Compound & Space group & Case & Functional & Result & measured \\
\hline
Fe$_{2}$MoI$_{6}$ & P$\bar{1}$, triclinic & - & r²SCAN+U+rVV10 & theoretical density 5.28 g/cc & - \\
RbCd$_{4}$S$_{4}$Br & P3m1, trigonal & - & r²SCAN & theoretical density 4.47 g/cc; signed distance to the hull of all other phases (positive above) 64 meV per atom; crystal binding energy relative to isolated atoms 2.79 eV atom⁻¹ & - \\
MgAuGa & P4/nmm & - & r²SCAN & theoretical density 8.75 g/cc; crystal binding energy relative to isolated atoms 3.01 eV atom⁻¹; total DOS at the Fermi energy 0.40 per eV per atom & - \\
Zr$_{2}$PTe$_{2}$ & R$\bar{3}$m, rhombohedral & - & r²SCAN+rVV10 & theoretical density 6.19 g/cc; signed distance to the hull of all other phases (positive above) -24 meV per atom; crystal binding energy relative to isolated atoms 5.39 eV atom⁻¹; total DOS at the Fermi energy 0.34 per eV per atom & - \\
MgSO$_{3}$·5H$_{2}$O & P1, triclinic & - & r²SCAN+rVV10 & theoretical density 1.99 g/cc; signed distance to the hull of all other phases (positive above) 30 meV per atom; crystal binding energy relative to isolated atoms 3.88 eV atom⁻¹ & - \\
CrOsF$_{8}$ & C2/m, monoclinic & - & r²SCAN+U & theoretical density 5.24 g/cc & - \\
Cu$_{2}$SiSe$_{3}$ & Cc, monoclinic & - & r²SCAN & theoretical density 5.25 g/cc; signed distance to the hull of all other phases (positive above) 17 meV per atom; crystal binding energy relative to isolated atoms 3.69 eV atom⁻¹ & density = 5.237 g/cm³ (β, monoclinic, X-ray density) \\
Fe$_{5}$F$_{14}$ & Cmmm, orthorhombic & - & r²SCAN+U & theoretical density 3.05 g/cc; signed distance to the hull of all other phases (positive above) 49 meV per atom & - \\
BaB$_{2}$C$_{2}$ & I4/mcm, tetragonal & - & r²SCAN & theoretical density 4.57 g/cc; signed distance to the hull of all other phases (positive above) 7 meV per atom & - \\
CaB$_{12}$ & Fm$\bar{3}$m, cubic & - & GGA-PBE & theoretical density 2.66 g/cc; crystal binding energy relative to isolated atoms 6.04 eV atom⁻¹; total DOS at the Fermi energy 0.03 per eV per atom & - \\
Rb$_{9}$Te$_{10}$ & P2/m, monoclinic & - & r²SCAN+rVV10 & theoretical density 4.50 g/cc; signed distance to the hull of all other phases (positive above) 47 meV per atom; crystal binding energy relative to isolated atoms 2.66 eV atom⁻¹; total DOS at the Fermi energy 0.40 per eV per atom & - \\
Nb$_{6}$PdSb & Pm$\bar{3}$, cubic & - & r²SCAN & theoretical density 9.12 g/cc; signed distance to the hull of all other phases (positive above) 90 meV per atom; crystal binding energy relative to isolated atoms 5.84 eV atom⁻¹; total DOS at the Fermi energy 1.68 per eV per atom & - \\
L12 UAl$_{3}$ & - & - & GGA-PBE & theoretical density 6.79 g/cc; signed distance to the hull of all other phases (positive above) 2 meV per atom; crystal binding energy relative to isolated atoms 4.29 eV atom⁻¹; total DOS at the Fermi energy 1.47 per eV per atom & density = 6.7 g/cm³ (AuCu3 type, X-ray density) \\
Co$_{2}$GeO$_{4}$ & Fd$\bar{3}$m, cubic & - & r²SCAN+U & theoretical density 5.84 g/cc; signed distance to the hull of all other phases (positive above) -15 meV per atom & - \\
Ta$_{2}$Os & I4/mcm, tetragonal & - & r²SCAN & theoretical density 17.42 g/cc; signed distance to the hull of all other phases (positive above) 241 meV per atom; crystal binding energy relative to isolated atoms 8.15 eV atom⁻¹; total DOS at the Fermi energy 0.80 per eV per atom & - \\
Li7Mn2Sn4O14 & C2 & - & r²SCAN+U & theoretical density 5.07 g/cc; signed distance to the hull of all other phases (positive above) 55 meV per atom & - \\
Mn1 O6 Sr2 W1 & P2$_1$/c & - & r²SCAN & theoretical density 6.58 g/cc; crystal binding energy relative to isolated atoms 5.97 eV atom⁻¹ & Mn1 O6 Sr2 W1 (cubic, (NH4)3FeF6 type, Fm-3m): density = 6.59 g/cm³ (calculated from lattice constant) \\
RaBaPb & Pm, monoclinic & - & r²SCAN+rVV10 & theoretical density 6.84 g/cc; signed distance to the hull of all other phases (positive above) 28 meV per atom; crystal binding energy relative to isolated atoms 3.00 eV atom⁻¹ & - \\
Na2Pb2S3 & C2/c & - & r²SCAN+rVV10 & theoretical density 4.96 g/cc; signed distance to the hull of all other phases (positive above) 23 meV per atom; crystal binding energy relative to isolated atoms 3.43 eV atom⁻¹ & - \\
Re$_{3}$S$_{2}$Br$_{5}$ & P$\bar{1}$, triclinic & spin-paired calculation & GGA-PBE & theoretical density 4.77 g/cc; crystal binding energy relative to isolated atoms 4.18 eV atom⁻¹ & - \\
SiO2 & C2 & - & GGA-PBE & theoretical density 2.53 g/cc; signed distance to the hull of all other phases (positive above) 33 meV per atom; crystal binding energy relative to isolated atoms 6.35 eV atom⁻¹ & SiO2 (amorphous): density = 2.27 g/cm³ (300 K); SiO2 (α-quartz, P3121): cohesive energy = 6.3861 eV per atom (0 K) \\
Ca$_{4}$Mn$_{2}$As$_{2}$Te$_{3}$ & P$\bar{3}$m1, trigonal & - & r²SCAN & theoretical density 4.43 g/cc; signed distance to the hull of all other phases (positive above) 20 meV per atom; crystal binding energy relative to isolated atoms 3.93 eV atom⁻¹ & - \\
Rb$_{2}$AgFeF$_{6}$ & Fm$\bar{3}$m, cubic & - & r²SCAN+U & theoretical density 4.58 g/cc; signed distance to the hull of all other phases (positive above) -18 meV per atom & - \\
Cs$_{2}$KSb & F$\bar{4}$3m, cubic & - & r²SCAN & theoretical density 3.95 g/cc; signed distance to the hull of all other phases (positive above) 19 meV per atom; crystal binding energy relative to isolated atoms 1.73 eV atom⁻¹ & - \\
Be2As2O7 & R-3 & - & r²SCAN+rVV10 & theoretical density 3.00 g/cc; crystal binding energy relative to isolated atoms 4.90 eV atom⁻¹ & - \\
AgI & P321, trigonal & - & r²SCAN & theoretical density 5.96 g/cc; crystal binding energy relative to isolated atoms 2.32 eV atom⁻¹ & AgI (phase not stated): density = 5.7 g/cm³ (298 K), cohesive energy = 2.3487 eV per atom (enthalpy of atomisation at 298.15 K) \\
Cs$_{3}$SnF$_{5}$ & Pc, monoclinic & - & r²SCAN+rVV10 & theoretical density 4.81 g/cc; crystal binding energy relative to isolated atoms 3.96 eV atom⁻¹ & - \\
double perovskite Sr$_{2}$CdTeO$_{6}$ & - & - & r²SCAN & theoretical density 6.16 g/cc; signed distance to the hull of all other phases (positive above) -31 meV per atom; crystal binding energy relative to isolated atoms 4.57 eV atom⁻¹ & - \\
Cu2Ni3SnS6 & P1 & - & r²SCAN & theoretical density 4.65 g/cc; signed distance to the hull of all other phases (positive above) 47 meV per atom; crystal binding energy relative to isolated atoms 3.98 eV atom⁻¹ & - \\
SrV$_{2}$O$_{6}$ & C2/m, monoclinic & - & r²SCAN+rVV10 & theoretical density 3.62 g/cc; signed distance to the hull of all other phases (positive above) 41 meV per atom; crystal binding energy relative to isolated atoms 6.04 eV atom⁻¹ & - \\
BaGe$_{2}$S$_{4}$ & C2/m, monoclinic & - & r²SCAN & theoretical density 3.07 g/cc; crystal binding energy relative to isolated atoms 3.97 eV atom⁻¹ & - \\
ThAl & Pnma, orthorhombic & - & r²SCAN & theoretical density 7.95 g/cc; signed distance to the hull of all other phases (positive above) 22 meV per atom; crystal binding energy relative to isolated atoms 5.12 eV atom⁻¹; total DOS at the Fermi energy 0.84 per eV per atom & ThAl (C2221): density = 8.11 g/cm³ (calculated from measured cell, X-ray) \\